formula, system, method, remark, result
Mg-doped tetragonal (P42/nmc) Hf₀.₅Zr₀.₅O₂ with Mg on 3.12% of cation sites and compensating vacancies on 1.56% of O sites, "εxx = εyy = -2% referred to the polar phase's (111) plane, this phase's own lowest-energy orientation, one SQS realization, Zr₁₆Hf₁₅MgO₆₃", r2SCAN+rVV10, "the tetragonal cell is distorted, and is tetragonal only on average", cell volume normalized per cation site 33.34 Å3; half the trace of the in-plane stress tensor (tensile positive) -1.7 GPa
"HfO₂:Ca (Pca2₁, 3.12% cation-site substitution, 1.56% of O sites vacant for charge balance)", "fully relaxed at zero stress, one Hf₃₁CaO₆₃ special quasirandom structure, uniform switching path that exchanges the polar and spacer layers", r2SCAN+rVV10, another path to the same state is lower, transition-state volume per cation 35.39 Å3; calculated bandgap (at the transition state) 4.17 eV
polar Pca2₁ phase of Hf₀.₅Zr₀.₅O₂ with 3.12 cat.% Gd and F on 1.56% of anion sites, "fully relaxed at zero stress, one Zr₁₆Hf₁₅GdO₆₃F special quasirandom structure, uniform switching path that exchanges the polar and spacer layers", r2SCAN+rVV10, another path to the same state is lower; 4f levels left out, transition-state volume per cation 35.99 Å3; calculated bandgap (at the transition state) 5.09 eV
"Hf₀.₂₅Zr₀.₇₅O₂:Sr (Pca2₁, 3.12% cation-site substitution, 1.56% of O sites vacant for charge balance)", "zero external stress, random alloy modelled by one Zr₂₄Hf₇SrO₆₃ SQS", r2SCAN+rVV10, -, cell volume normalized per cation site 33.96 Å3; mean polar displacement of the anions from their fluorite sites 0.283 Å
"ZrO₂:Sm (Pca2₁, 12.5% cation-site substitution, 3.12% of O sites vacant for charge balance)", "zero external stress, random alloy modelled by one Zr₂₈Sm₄O₆₂ SQS", r2SCAN+rVV10, a more distorted form of the stress-free polar phase is lower, cell volume normalized per cation site 35.10 Å3; mean polar displacement of the anions from their fluorite sites 0.234 Å
wurtzite-type AlN with magnesium substituted on 37.5% and molybdenum on 12.5% of the cation sites, "zero external stress, random alloy modelled by one Al₂₄Mg₁₈Mo₆N₄₈ SQS", r2SCAN+rVV10, an electronic state is unsure, cell volume normalized per cation site 23.08 Å3; c/a ratio 1.532; average internal parameter u 0.4000
"HfO₂:Gd (Pca2₁, 6.25% cation-site substitution, 1.56% of O sites vacant for charge balance)", "fully relaxed at zero stress, one Hf₃₀Gd₂O₆₃ special quasirandom structure, uniform switching path that exchanges the polar and spacer layers", r2SCAN+rVV10, another path to the same state is lower; 4f levels left out, transition-state volume per cation 35.58 Å3; calculated bandgap (at the transition state) 3.96 eV
"Hf₀.₅Zr₀.₅O₂:Mg (Pca2₁, 6.25% cation-site substitution, 3.12% of O sites vacant for charge balance)", "fully relaxed at zero stress, one Hf₁₅Zr₁₅Mg₂O₆₂ special quasirandom structure, uniform switching path that exchanges the polar and spacer layers", r2SCAN+rVV10, -, transition-state volume per cation 33.45 Å3; calculated bandgap (at the transition state) 4.31 eV
"Mg+Nb co-substituted rocksalt GaN (cation-site fractions: 33.3% Mg, 16.7% Nb)", "zero external stress, random alloy modelled by one Ga₂₄Mg₁₆Nb₈N₄₈ SQS", r2SCAN+rVV10, -, cell volume normalized per cation site 19.90 Å3
"Hf₀.₅Zr₀.₅O₂:(Sc,Ta) in the polar Pca2₁ phase, on 12.5% and 12.5% of cation sites respectively", "zero external stress, single Hf₁₂Zr₁₂Sc₄Ta₄O₆₄ SQS cell, concerted ferroelectric switching via tetragonal geometry", r2SCAN+rVV10, -, transition-state volume per cation 33.26 Å3; calculated bandgap (at the transition state) 4.24 eV
wurtzite AlN with Mg on 4.17% of the cation sites and O on 4.17% of the anion sites, "stress-free, one quasi-random Al46Mg2N46O2 cell, uniform polarization reversal through the layered hexagonal structure", r2SCAN+rVV10, -, transition-state volume per cation 19.71 Å3; saddle-point c/a ratio 1.303; calculated bandgap (at the transition state) 3.82 eV
Pca2_1 Hf₀.₅Zr₀.₅O₂:Si with 6.25% Si on the cation sublattice and 3.12% uncompensated O vacancies on the O sublattice, "fully relaxed at zero stress, one Hf₁₅Zr₁₅Si₂O₆₂ special quasirandom structure, uniform switching path that exchanges the polar and spacer layers", r2SCAN+rVV10, the polar phase is strongly distorted, transition-state volume per cation 33.17 Å3; calculated bandgap (at the transition state) 1.36 eV
"HfO₂:(Sc,Ta) in the polar Pca2₁ phase, on 6.25% and 6.25% of cation sites respectively", "zero external stress, single Hf₂₈Sc₂Ta₂O₆₄ SQS cell, concerted ferroelectric switching via tetragonal geometry", r2SCAN+rVV10, -, transition-state volume per cation 33.07 Å3; calculated bandgap (at the transition state) 4.38 eV
tetragonal (P42/nmc) HfO2 with La on 12.5% of the cation sites and compensating vacancies on 3.12% of the O sites, "clamped to the polar phase's (111) plane at 0% biaxial strain, in its own lowest orientation, one quasi-random Hf28La4O62 cell", r2SCAN+rVV10, "the tetragonal cell is distorted, and is tetragonal only on average; nearer to cubic than to tetragonal", cell volume normalized per cation site 34.27 Å3; half the trace of the in-plane stress tensor (tensile positive) -0.3 GPa
tetragonal (P42/nmc) ZrO2 with uncompensated vacancies on 1.56% of the O sites, "stress-free, Zr32O63 cell", r2SCAN+rVV10, -, cell volume normalized per cation site 33.52 Å3
"ZrO₂:Mg (Pca2₁, 3.12% cation-site substitution, 1.56% of O sites vacant for charge balance)", "film orientation (111), -1% biaxial strain, single quasi-random Zr₃₁MgO₆₃ supercell, lowest unconstrained path located for switching 32 formula units", r2SCAN+rVV10, -, transition-state volume per cation 33.66 Å3; calculated bandgap (at the transition state) 4.30 eV
polar orthorhombic (Pca21) ZrO2 with Gd on 6.25% of the cation sites and compensating vacancies on 1.56% of the O sites, "(111) film at -2% biaxial strain, one quasi-random Zr30Gd2O63 cell, uniform polarization reversal with oxygen crossing the cation planes, through Pbcm", r2SCAN+rVV10, the polar phase is strongly distorted; 4f levels left out, transition-state volume per cation 32.89 Å3; calculated bandgap (at the transition state) 3.43 eV
NaCl-type Al₀.₆₇Sc₀.₃₃N with Gd substituting 2.08% of the cations, "zero external stress, random alloy modelled by one Al₃₁Sc₁₆GdN₄₈ SQS", r2SCAN+rVV10, -, cell volume normalized per cation site 19.05 Å3
wurtzite-type AlN with zinc substituted on 8.33% and silicon on 8.33% of the cation sites, "(0001) film, 0% biaxial strain, one Al₄₀Zn₄Si₄N₄₈ SQS", r2SCAN+rVV10, -, cell volume normalized per cation site 20.77 Å3; c/a ratio 1.609; average internal parameter u 0.3806; half the trace of the in-plane stress tensor (tensile positive) 0.0 GPa
ZrO₂ in the tetragonal P42/nmc phase with 3.12% yttrium and 3.12% vanadium substitution on the cation sublattice, "zero external stress, random alloy modelled by one Zr₃₀YVO₆₄ SQS", r2SCAN+rVV10, -, cell volume normalized per cation site 33.67 Å3
"titanium-doped Hf₀.₅Zr₀.₅O₂, antipolar orthorhombic phase (Pbca), dopant concentration 6.25% of cation sites", "zero external stress, random alloy modelled by one Hf₁₅Zr₁₅Ti₂O₆₄ SQS", r2SCAN+rVV10, -, cell volume normalized per cation site 32.92 Å3
"HfO₂:Al (Pca2₁, 18.8% cation-site substitution, 4.69% of O sites vacant for charge balance)", "zero external stress, random alloy modelled by one Hf₂₆Al₆O₆₁ SQS", r2SCAN+rVV10, the polar phase is strongly distorted, cell volume normalized per cation site 32.32 Å3; mean polar displacement of the anions from their fluorite sites 0.167 Å
ZrO₂ (Pca2₁) doped with Ge at 6.25% of the cation sublattice, "(001) film, -3% biaxial strain, one Zr₃₀Ge₂O₆₄ SQS", r2SCAN+rVV10, -, cell volume normalized per cation site 32.46 Å3; mean polar displacement of the anions from their fluorite sites 0.273 Å; half the trace of the in-plane stress tensor (tensile positive) -13.7 GPa
Hf₀.₅Zr₀.₅O₂ (Pca2₁) doped with Ge at 6.25% of the cation sublattice, "εxx = εyy = +1% referred to the polar phase's (111) plane, this phase's own lowest-energy orientation, one SQS realization, Hf₁₅Zr₁₅Ge₂O₆₄", r2SCAN+rVV10, -, cell volume normalized per cation site 33.76 Å3; half the trace of the in-plane stress tensor (tensile positive) 2.5 GPa